DFT results

compound, system, method, shortest Sb–O distance around Sb (×3) [Å], radial force constant k_r between Sb and each of its 3 nearest O neighbours [eV/Å²], Sb–O distance (4th nearest O atom) [Å], Sb–O stretching force constant for the 4th nearest O atom [eV/Å²]
zinc monoxide, "Sb replacing Zn (Sb(Zn)), q = +2, 1 unpaired spin", GGA-PBEsol, 2.01, 12.8, 2.02, 11.7